Simulation summary

r²SCAN run on V4RuIr5 (P4/mmm) finished: interband ε2 (3 eV) = 28, interband ε2 (5 eV) = 9.8
r²SCAN run on TaVRuGa (F-43m) finished: interband ε2 (3 eV) = 26, interband ε2 (5 eV) = 13
r²SCAN run on C14 YOs2 (P63/mmc) finished: interband ε2 (0.5 eV) = 74, interband ε2 (0.75 eV) = 61, interband ε2 (1 eV) = 47, interband ε2 (1.25 eV) = 35, interband ε2 (1.5 eV) = 38, interband ε2 (2 eV) = 35
r²SCAN run on monoclinic intermetallic BaPdSn (#14) finished: interband ε2 (3 eV) = 8.2, interband ε2 (5 eV) = 5.4
r²SCAN run on orthorhombic intermetallic Ti3MoGa (#63) finished: interband ε2 (0.5 eV) = 69, interband ε2 (0.75 eV) = 55, interband ε2 (1 eV) = 43, interband ε2 (1.25 eV) = 42, interband ε2 (1.5 eV) = 39, interband ε2 (2 eV) = 29
r²SCAN run on hexagonal intermetallic LaYPd4Sn2 (#187) finished: interband ε2 (3 eV) = 10, interband ε2 (5 eV) = 8.3
r²SCAN run on hexagonal intermetallic YCu2Sn (#194) finished: interband ε2 (0.5 eV) = 25, interband ε2 (0.75 eV) = 30, interband ε2 (1 eV) = 22, interband ε2 (1.25 eV) = 18, interband ε2 (1.5 eV) = 12, interband ε2 (2 eV) = 12
r²SCAN run on hexagonal intermetallic La3CoIn (#194) finished: interband ε2 (3 eV) = 14, interband ε2 (5 eV) = 6.9
r²SCAN run on rhombohedral intermetallic La6Ru2RhAu (#146) finished: interband ε2 (0.5 eV) = 56, interband ε2 (0.75 eV) = 32, interband ε2 (1 eV) = 34, interband ε2 (1.25 eV) = 31, interband ε2 (1.5 eV) = 27, interband ε2 (2 eV) = 20
r²SCAN run on orthorhombic Mg2Pd6P (magnesium palladium phosphide) (#71) finished: interband ε2 (0.5 eV) = 66, interband ε2 (0.75 eV) = 55, interband ε2 (1 eV) = 43, interband ε2 (1.25 eV) = 29, interband ε2 (1.5 eV) = 22, interband ε2 (2 eV) = 11
r²SCAN run on BaCu2As2 (I4/mmm) finished: interband ε2 (0.5 eV) = 33, interband ε2 (0.75 eV) = 39, interband ε2 (1 eV) = 19, interband ε2 (1.25 eV) = 8.0, interband ε2 (1.5 eV) = 4.4, interband ε2 (2 eV) = 3.2
r²SCAN+rVV10 run on monoclinic ordered SnTe0.2S0.8 (#12) finished: interband ε2 (3 eV) = 20, interband ε2 (5 eV) = 5.9
r²SCAN run on tetragonal intermetallic MgZn2Ga (#123) finished: interband ε2 (0.5 eV) = 38, interband ε2 (0.75 eV) = 19, interband ε2 (1 eV) = 22, interband ε2 (1.25 eV) = 37, interband ε2 (1.5 eV) = 34, interband ε2 (2 eV) = 32
r²SCAN run on Ba2MgPt3Ge4 (P-4m2) finished: interband ε2 (0.5 eV) = 59, interband ε2 (0.75 eV) = 38, interband ε2 (1 eV) = 24, interband ε2 (1.25 eV) = 19, interband ε2 (1.5 eV) = 17, interband ε2 (2 eV) = 12
r²SCAN run on tetragonal intermetallic Y2CuIn (#123) finished: interband ε2 (3 eV) = 14, interband ε2 (5 eV) = 7.2
r²SCAN run on Nb3C2 (R-3c) finished: interband ε2 (0.5 eV) = 24, interband ε2 (0.75 eV) = 26, interband ε2 (1 eV) = 36, interband ε2 (1.25 eV) = 33, interband ε2 (1.5 eV) = 28, interband ε2 (2 eV) = 28
r²SCAN run on Sc5Cu4Zn (P4/mmm) finished: interband ε2 (0.5 eV) = 76, interband ε2 (0.75 eV) = 27, interband ε2 (1 eV) = 11, interband ε2 (1.25 eV) = 8.9, interband ε2 (1.5 eV) = 8.2, interband ε2 (2 eV) = 8.1
r²SCAN run on Mg5Ni6Si (Immm) finished: interband ε2 (3 eV) = 10, interband ε2 (5 eV) = 5.1
r²SCAN run on Sc2MgCBi (P4/mmm) finished: interband ε2 (3 eV) = 16, interband ε2 (5 eV) = 8.2
r²SCAN run on tetragonal intermetallic Ti2Pt9Zn (#123) finished: interband ε2 (0.5 eV) = 23, interband ε2 (0.75 eV) = 30, interband ε2 (1 eV) = 42, interband ε2 (1.25 eV) = 46, interband ε2 (1.5 eV) = 39, interband ε2 (2 eV) = 46
r²SCAN run on orthorhombic Y3RhIr2In2Ge (#38) finished: interband ε2 (0.5 eV) = 79, interband ε2 (0.75 eV) = 48, interband ε2 (1 eV) = 35, interband ε2 (1.25 eV) = 21, interband ε2 (1.5 eV) = 19, interband ε2 (2 eV) = 14
r²SCAN run on orthorhombic intermetallic ScWMo (#74) finished: interband ε2 (3 eV) = 15, interband ε2 (5 eV) = 12
r²SCAN run on rhombohedral intermetallic CaCuZnAl (#160) finished: interband ε2 (0.5 eV) = 52, interband ε2 (0.75 eV) = 20, interband ε2 (1 eV) = 23, interband ε2 (1.25 eV) = 17, interband ε2 (1.5 eV) = 13, interband ε2 (2 eV) = 8.0
r²SCAN run on CaYRh2Zn (Imm2) finished: interband ε2 (3 eV) = 13, interband ε2 (5 eV) = 4.7